Simulation summary

We ran HISS on the (010) facet of Ag2GaS3 [Cc, monoclinic] (12.0 Å thick) and found that its D(E) averaged from about 0.2 eV below to about 0.2 eV above EF is 0.500 states/eV per atom.
When Ge substituting for As (site 1 of 2) in Ba8AgAs5 [I-4] (20% Ge) is calculated with WC, the net μ_spin per cell is 1 Bohr magnetons.
When the (110) facet of BeTlCl3 [C2/m, monoclinic] (13.6 Å thick) is calculated with hybrid DFT (HSE06), the electron affinity χ is 2.20 eV.
When a neutral La-on-Zn antisite (site 3 of 3) in La2CuZn4Al3 [P-4m2] (30-atom cell, from the pure elements) is calculated with DFT (LDA) (remark: doubtful: it includes the strain energy of another functional's geometry), the formation energy E_f is 0.94 eV.
We ran PET-MAD-S 1.6 (machine-learned potential) on La3Pd2Ge4 [C2/m, monoclinic] and found that its bulk modulus K is 73 GPa.
When Ag replacing Mg in MgYPd2 [P4/mmm, tetragonal] (1 out of 8) is calculated with PET-OMAD-S (machine-learned potential), the substitution energy E_sub is 0.82 eV.
We ran DFT (PBEsol) on the (001) facet of VW2Si6 [C222, orthorhombic] (12.9 Å thick) and found that its D(E) averaged from about 0.2 eV below to about 0.2 eV above EF is 0.484 states/eV per atom.
We ran PBEsol+SOC on the (001) surface of TaRh [P4/nmm] (6.0 Å film) and found that its calculated energy band gap is 0.00 eV. In experiments on bulk TaRh (phase not stated), the band gap is 0 eV (a metal, no gap).